Calculated properties

Formula; Symmetry; System; Theory; Remark; Result
Sr2Bi2O5; Pnma; Ti substituting for Bi (site 2 of 2), 1 in 8; r2SCAN; -; "net magnetic moment of the simulation cell (spin only) 1 μ_B; maximum spin magnetic moment on a single atom 0.350 μ_B"
Al3GaP4S12Se4; P1, no. 1; -; PBEsol; -; mean atomic volume 23 Å³/atom
Pt-Al compound Pt3Al; P4/mbm, no. 127; Zn replacing Pt (site 2 of 3), site fraction 1/24; PBEsol; -; electronic density of states near the Fermi level (within about 0.4 eV) 0.454 states/eV per atom
LiH2AsOF6; Imma, no. 74; neutral Li monovacancy, supercell size: 44 atoms; OFR2; doubtful: differences from other cells or methods may come from unequal k-meshes, smearings or other settings; maximum spin magnetic moment on a single atom 0.335 μ_B
RaAg2SnS4 (radium silver tin sulfide); I222, no. 23; -; r2SCAN; -; m_h* (harmonic average over directions) 0.493 mₑ
ZrP2O6F2; P-3m1, no. 164; two-dimensional crystal, 1L; r²SCAN+D3(BJ)-ATM; -; calculated band gap 4.9 eV
SrBi2O6 (strontium bismuth oxide); P-31m, no. 162; (11-20) facet, 8.4 Å thick film; r2SCAN; -; calculated minimum vertical band gap 1.165 eV
Nb2VWC3 (niobium vanadium tungsten carbide); R3m, no. 160; neutral C monovacancy (site 3 of 3), relative to the pure elements, supercell of 28 atoms; r²SCAN+SOC; doubtful: it includes the strain energy of another functional's geometry; energy of formation 2.7 eV
Ba2BiNbO6 (barium bismuth niobium oxide); C2/m, no. 12; (010) facet, 9.0 Å thick film; r²SCAN+rVV10; -; EA 3.5 eV
Pb3S2Se; Immm; (100) surface, 10.5 Å film; HSEsol+SOC; doubtful: the gap is so narrow that the bands may be crossed or inverted; calculated band gap 0.0 eV
Ni2AgIn3; Cmmm; Au substituting for Ag, 1 in 6; r2SCAN; -; "lattice parameter a 5.585 Å; cell parameter along the b axis 9.120 Å; unit cell dimension c 4.411 Å; mean distance between the dopant and its 10 nearest neighbours 2.770 Å; relative change in volume per atom -0.036 %"
Fr2Se; Fm-3m; -; HSE06; -; calculated minimum vertical band gap 2.667 eV
Mg-Sc-In compound MgSc3In2; P4/mmm, no. 123; -; PBEsol; -; mean atomic volume 22 Å³/atom
Nb-W-Mo compound Nb2WMo; F-43m, no. 216; (110) facet, 9.0 Å thick film; LDA; -; vacuum work function 4.7 eV
Ca2RuPt3Si4; P-4m2; neutral Pt vacancy (5-fold site), 30-atom cell; HSE06; -; electronic density of states near the Fermi level (within about 0.4 eV) 0.287 states/eV per atom
Nb-Pd compound Nb8Pd; I4/mmm, no. 139; neutral Nb monovacancy (14-fold site), 27-atom simulation cell, Pd-rich chemical potentials; vdW-DF-cx; doubtful: it includes the strain energy of another functional's geometry; energy of formation 3.4 eV
MnGa2SbO8; Cmmm, no. 65; Si replacing Ga, site fraction 1/4; r2SCAN; -; "lattice parameter a 6.276 Å; cell parameter along the b axis 6.401 Å; unit cell dimension c 5.911 Å; mean distance between the dopant and its 6 nearest neighbours 1.820 Å; relative change in volume per atom -2.937 %"
InAlGa4PAs5; Cm; -; WC; -; mixing energy relative to InAl5PAs5 and InGa5PAs5 in the Cm structure -0.217 meV/atom
RuRh3; P63/mmc; (0001) surface, 6.5 Å film; PBEsol; -; vacuum work function 5.3 eV
Mg4Sc3Ag; P4/mmm; -; LDA; doubtful: it includes the strain energy of another functional's geometry; heat of formation -0.1 eV atom⁻¹
Re2SSe2Te; P-1; Cr substituting for Re (next to 3 Re, 1 S, 3 Se and 2 Te), 1 in 12; HSE06+D3(BJ); -; "calculated largest E_g near the Fermi energy 0.529 eV; calculated occupied-unoccupied gap 0.529 eV; net magnetic moment of the simulation cell (spin only) 1 μ_B; maximum spin magnetic moment on a single atom 2.496 μ_B"
Ba-Bi compound Ba2Bi; I4/mmm, no. 139; -; BEEF-vdW; -; electronic density of states near the Fermi level (within about 0.4 eV) 0.594 states/eV per atom
CsTlBr2 (cesium thallium bromide); R-3m, no. 166; neutral Cs-on-Tl antisite, relative to the pure elements, supercell of 28 atoms; r2SCAN; -; energy of formation -2.1 eV
Ti13Co2; P-1; neutral Ti-on-Co antisite, 30-atom cell; BEEF-vdW; -; electronic density of states near the Fermi level (within about 0.4 eV) 1.289 states/eV per atom